DFT results

With r2SCAN+rVV10, we obtain for In₂AgCu₂Co₃ (space group No. 160) (remark: doubtful: it includes the strain energy of another functional's geometry) an energy of formation of 0.24 eV per atom.

With rMS-RPBEl, we obtain for Ba₄AsTe₃ (space group No. 221) an energy of formation of -1.59 eV per atom.

Calculations on In7P4As3 (space group R3m) (R3m order with 43% unlike pairs) with DFT-r2SCAN yield an energy of formation of -0.37 eV per atom.

Calculations on Ga₂Al₄FeSc₂ (space group No. 139) with revTPSS yield an energy of formation of -0.45 eV per atom.

With PET-MAD-S 1.6 (machine-learned potential), we obtain for NbRu4Al3 (space group Cmmm) an energy of formation of -0.70 eV per atom.

Calculations on Re₂VWTe₈ (space group No. 44) with SG4 (remark: doubtful: it includes the strain energy of another functional's geometry) yield an energy of formation of -0.02 eV per atom.

With SCAN+rVV10, we obtain for Cr₂MgSrO₈ (space group No. 119) an energy of formation of -2.30 eV per atom.

With vdW-DF-C09, we obtain for PtVS₄ (space group No. 10) (remark: doubtful: it includes the strain energy of another functional's geometry) an energy of formation of -0.77 eV per atom.